Computed values

Q: What does DFT (PBEsol) give for the band of the Si-O stretch of OH bonded to Si and Zn (one mode per cell) at the reacting site before the step Zn-O-H* + HfCl4 → Zn-O-HfCl3* + HCl (earlier: ZnMe2 binds at O-H and loses Me as CH4, then H2O replaces the grafted group's Me with OH, releasing CH4) on α-cristobalite SiO$_{2}$(101) surface with 4.9 single silanol groups per nm² (cell area 1.6 nm²) (remark: such values missed their lab check in r2SCAN+rVV10)?
A: The harmonic wavenumber is 841 cm^-1.